the gas-phase reaction Pb(NMe2)3 → Pb(NMe2)2 + NMe2 by a collision-limit estimate on CCSD(T)//PBE0-D3(BJ) (remark: not checked against measurements; the program warned about an electronic state; at the collision or kT/h limit) => log10 of an upper bound on the high-pressure rate constant in s⁻¹ at 300 °C 13.1
gas-phase reaction WOF4(NCMe) → WOF4 + MeCN, NCMe: acetonitrile by a collision-limit estimate on PBE0-D3(BJ) (remark: not checked against measurements) => log10 of an upper bound on the high-pressure rate constant in s⁻¹ at 200 °C 9.5, log10 of an upper bound on the high-pressure rate constant in s⁻¹ at 300 °C 10.9, log10 of an upper bound on the high-pressure rate constant in s⁻¹ at 400 °C 11.8
the gas-phase reaction Zr(OH)(OMe)3 → Zr(OH)(OMe)2 + OMe by a collision-limit estimate on CCSD(T)//PBE0-D3(BJ) (remark: not checked against measurements) => log10 of an upper bound on the high-pressure rate constant in s⁻¹ at 200 °C -33.8, log10 of an upper bound on the high-pressure rate constant in s⁻¹ at 300 °C -24.6, log10 of an upper bound on the high-pressure rate constant in s⁻¹ at 400 °C -18.1
the gas-phase reaction Ir(C5Me5)(cod) → Ir(C5Me5) + cod, cod: 1,5-cyclooctadiene by a collision-limit estimate on ωB97M-V//PBE0-D3(BJ) (remark: not checked against measurements) => log10 of an upper bound on the high-pressure rate constant in s⁻¹ at 200 °C -32.8, log10 of an upper bound on the high-pressure rate constant in s⁻¹ at 300 °C -23.4, log10 of an upper bound on the high-pressure rate constant in s⁻¹ at 400 °C -16.8
the gas-phase reaction [IrCl(cod)]2 → 2 IrCl(cod), cod: 1,5-cyclooctadiene by a collision-limit estimate on ωB97M(2)//PBE0-D3(BJ) (remark: not checked against measurements) => log10 of an upper bound on the high-pressure rate constant in s⁻¹ at 200 °C -11.1, log10 of an upper bound on the high-pressure rate constant in s⁻¹ at 300 °C -5.5, log10 of an upper bound on the high-pressure rate constant in s⁻¹ at 400 °C -1.6
gas-phase reaction [InMeCl2]2 → 2 InMeCl2 by a collision-limit estimate on r2SCAN-D4//PBE0-D3(BJ) (remark: not checked against measurements) => log10 of an upper bound on the high-pressure rate constant in s⁻¹ at 200 °C 4.6, log10 of an upper bound on the high-pressure rate constant in s⁻¹ at 300 °C 7.2, log10 of an upper bound on the high-pressure rate constant in s⁻¹ at 400 °C 9.0
gas-phase reaction Ga(Me-amd)3 → Ga(Me-amd)2 + Me-amd, Me-amd: N,N'-dimethylacetamidinato by a collision-limit estimate on ωB97M(2)//PBE0-D3(BJ) (remark: not checked against measurements) => log10 of an upper bound on the high-pressure rate constant in s⁻¹ at 200 °C -19.4, log10 of an upper bound on the high-pressure rate constant in s⁻¹ at 300 °C -12.3, log10 of an upper bound on the high-pressure rate constant in s⁻¹ at 400 °C -7.3
gas-phase reaction RhH(PF3)4 → RhH(PF3)3 + PF3 by a collision-limit estimate on ωB97M-V//PBE0-D3(BJ) (remark: not checked against measurements) => log10 of an upper bound on the high-pressure rate constant in s⁻¹ at 200 °C 6.3, log10 of an upper bound on the high-pressure rate constant in s⁻¹ at 300 °C 8.7, log10 of an upper bound on the high-pressure rate constant in s⁻¹ at 400 °C 10.4
gas-phase reaction [InMe2(OAc)]2 → 2 InMe2(OAc) by a collision-limit estimate on ωB97M-V//PBE0-D3(BJ) (remark: not checked against measurements) => log10 of an upper bound on the high-pressure rate constant in s⁻¹ at 200 °C 9.7, log10 of an upper bound on the high-pressure rate constant in s⁻¹ at 300 °C 11.4, log10 of an upper bound on the high-pressure rate constant in s⁻¹ at 400 °C 12.7
the gas-phase reaction AlMeF2 → AlF2 + Me by a collision-limit estimate on r2SCAN-D4//PBE0-D3(BJ) (remark: not checked against measurements) => log10 of an upper bound on the high-pressure rate constant in s⁻¹ at 200 °C -18.8, log10 of an upper bound on the high-pressure rate constant in s⁻¹ at 300 °C -12.4, log10 of an upper bound on the high-pressure rate constant in s⁻¹ at 400 °C -8.0
the gas-phase reaction IrI3 → IrI2 + I by a collision-limit estimate on CCSD(T)//PBE0-D3(BJ) (remark: not checked against measurements; a ground state's spin is unsure; spin-orbit coupling is treated only roughly; the program warned about an electronic state) => log10 of an upper bound on the high-pressure rate constant in s⁻¹ at 200 °C -3.0, log10 of an upper bound on the high-pressure rate constant in s⁻¹ at 300 °C 0.1, log10 of an upper bound on the high-pressure rate constant in s⁻¹ at 400 °C 2.4
gas-phase reaction BMe2(SiCl3) → BMe2 + SiCl3 by a collision-limit estimate on ωB97M-V//PBE0-D3(BJ) (remark: not checked against measurements) => log10 of an upper bound on the high-pressure rate constant in s⁻¹ at 200 °C -22.5, log10 of an upper bound on the high-pressure rate constant in s⁻¹ at 300 °C -15.2, log10 of an upper bound on the high-pressure rate constant in s⁻¹ at 400 °C -10.1
the gas-phase reaction [ZnMeI]2 → 2 ZnMeI by a collision-limit estimate on ωB97M(2)//PBE0-D3(BJ) (remark: not checked against measurements) => log10 of an upper bound on the high-pressure rate constant in s⁻¹ at 200 °C 10.8, log10 of an upper bound on the high-pressure rate constant in s⁻¹ at 300 °C 11.9, log10 of an upper bound on the high-pressure rate constant in s⁻¹ at 400 °C 12.6
gas-phase reaction Mg(Me-amd)2 → Mg(Me-amd) + Me-amd, Me-amd: N,N'-dimethylacetamidinato by a collision-limit estimate on ωB97M(2)//PBE0-D3(BJ) (remark: not checked against measurements) => log10 of an upper bound on the high-pressure rate constant in s⁻¹ at 200 °C -26.4, log10 of an upper bound on the high-pressure rate constant in s⁻¹ at 300 °C -18.1, log10 of an upper bound on the high-pressure rate constant in s⁻¹ at 400 °C -12.3
gas-phase reaction VCl3(SMe) → VCl3 + SMe by a collision-limit estimate on CCSD(T)//PBE0-D3(BJ) (remark: not checked against measurements; the program warned about an electronic state) => log10 of an upper bound on the high-pressure rate constant in s⁻¹ at 200 °C -7.2, log10 of an upper bound on the high-pressure rate constant in s⁻¹ at 300 °C -2.7, log10 of an upper bound on the high-pressure rate constant in s⁻¹ at 400 °C 0.4
gas-phase reaction TiCl3(SMe) → TiCl3 + SMe by a collision-limit estimate on ωB97M-V//PBE0-D3(BJ) (remark: not checked against measurements; unsure, as CCSD(T) disagrees) => log10 of an upper bound on the high-pressure rate constant in s⁻¹ at 400 °C -0.4
gas-phase reaction RuI3 → RuI2 + I by a collision-limit estimate on CCSD(T)//PBE0-D3(BJ) (remark: not checked against measurements; spin-orbit coupling is treated only roughly; the program warned about an electronic state) => log10 of an upper bound on the high-pressure rate constant in s⁻¹ at 200 °C -2.8, log10 of an upper bound on the high-pressure rate constant in s⁻¹ at 300 °C 0.4, log10 of an upper bound on the high-pressure rate constant in s⁻¹ at 400 °C 2.6
gas-phase reaction Fe(C6H6)(chd) → Fe(C6H6) + chd, chd: 1,3-cyclohexadiene by a collision-limit estimate on CCSD(T)//PBE0-D3(BJ) (remark: not checked against measurements; a large T1 diagnostic; the program warned about an electronic state) => log10 of an upper bound on the high-pressure rate constant in s⁻¹ at 200 °C -12.4, log10 of an upper bound on the high-pressure rate constant in s⁻¹ at 300 °C -6.7, log10 of an upper bound on the high-pressure rate constant in s⁻¹ at 400 °C -2.7
gas-phase reaction [ZnH(OMe)]2 → 2 ZnH(OMe) by a collision-limit estimate on CCSD(T)//PBE0-D3(BJ) (remark: not checked against measurements) => log10 of an upper bound on the high-pressure rate constant in s⁻¹ at 200 °C -2.2, log10 of an upper bound on the high-pressure rate constant in s⁻¹ at 300 °C 1.4, log10 of an upper bound on the high-pressure rate constant in s⁻¹ at 400 °C 3.9
gas-phase reaction AlMeCl2(OMe2) → AlMeCl2 + Me2O by a collision-limit estimate on r2SCAN-D4//PBE0-D3(BJ) (remark: not checked against measurements) => log10 of an upper bound on the high-pressure rate constant in s⁻¹ at 200 °C 5.9, log10 of an upper bound on the high-pressure rate constant in s⁻¹ at 300 °C 8.0, log10 of an upper bound on the high-pressure rate constant in s⁻¹ at 400 °C 9.5
gas-phase reaction Fe(CO)4(NCMe) → Fe(CO)3(NCMe) + CO, NCMe: acetonitrile by a collision-limit estimate on ωB97M(2)//PBE0-D3(BJ) (remark: not checked against measurements; far from the other functionals; a ground state's spin is unsure) => log10 of an upper bound on the high-pressure rate constant in s⁻¹ at 300 °C 0.6
the gas-phase reaction HfF(OMe)3 → HfF(OMe)2 + OMe by a collision-limit estimate on ωB97M-V//PBE0-D3(BJ) (remark: not checked against measurements) => log10 of an upper bound on the high-pressure rate constant in s⁻¹ at 200 °C -34.4, log10 of an upper bound on the high-pressure rate constant in s⁻¹ at 300 °C -24.9, log10 of an upper bound on the high-pressure rate constant in s⁻¹ at 400 °C -18.3
gas-phase reaction FeCp2 → FeCp + Cp by a collision-limit estimate on CCSD(T)//PBE0-D3(BJ) (remark: not checked against measurements; a ground state's spin is unsure; a large T1 diagnostic) => log10 of an upper bound on the high-pressure rate constant in s⁻¹ at 200 °C -30.7
gas-phase reaction [Ag(Me-amd)]2 → 2 Ag(Me-amd), Me-amd: N,N'-dimethylacetamidinato by a collision-limit estimate on ωB97M(2)//PBE0-D3(BJ) (remark: not checked against measurements) => log10 of an upper bound on the high-pressure rate constant in s⁻¹ at 400 °C -2.8
gas-phase reaction AlMe2(OAc) → AlMe2 + OAc by a collision-limit estimate on CCSD(T)//PBE0-D3(BJ) (remark: not checked against measurements; the program warned about an electronic state) => log10 of an upper bound on the high-pressure rate constant in s⁻¹ at 200 °C -45.5, log10 of an upper bound on the high-pressure rate constant in s⁻¹ at 300 °C -34.2, log10 of an upper bound on the high-pressure rate constant in s⁻¹ at 400 °C -26.2
gas-phase reaction ZrCpCl3 → ZrCl3 + Cp by a collision-limit estimate on ωB97M(2)//PBE0-D3(BJ) (remark: not checked against measurements) => log10 of an upper bound on the high-pressure rate constant in s⁻¹ at 200 °C -27.3, log10 of an upper bound on the high-pressure rate constant in s⁻¹ at 300 °C -19.1, log10 of an upper bound on the high-pressure rate constant in s⁻¹ at 400 °C -13.5
the gas-phase reaction Ir(Me-amd)(chd) → Ir(chd) + Me-amd, Me-amd: N,N'-dimethylacetamidinato, chd: 1,3-cyclohexadiene by a collision-limit estimate on CCSD(T)//PBE0-D3(BJ) (remark: not checked against measurements; the program warned about an electronic state) => log10 of an upper bound on the high-pressure rate constant in s⁻¹ at 200 °C -32.4, log10 of an upper bound on the high-pressure rate constant in s⁻¹ at 300 °C -23.1, log10 of an upper bound on the high-pressure rate constant in s⁻¹ at 400 °C -16.6
gas-phase reaction W(CO)5(NH3) → W(CO)4(NH3) + CO by a collision-limit estimate on PBE0-D3(BJ) (remark: not checked against measurements) => log10 of an upper bound on the high-pressure rate constant in s⁻¹ at 200 °C -2.0, log10 of an upper bound on the high-pressure rate constant in s⁻¹ at 300 °C 1.5, log10 of an upper bound on the high-pressure rate constant in s⁻¹ at 400 °C 4.0
gas-phase reaction Hf(iBu)(OMe)3 → Hf(OMe)3 + iBu by a collision-limit estimate on ωB97M(2)//PBE0-D3(BJ) (remark: not checked against measurements) => log10 of an upper bound on the high-pressure rate constant in s⁻¹ at 200 °C -13.4, log10 of an upper bound on the high-pressure rate constant in s⁻¹ at 300 °C -7.3, log10 of an upper bound on the high-pressure rate constant in s⁻¹ at 400 °C -3.1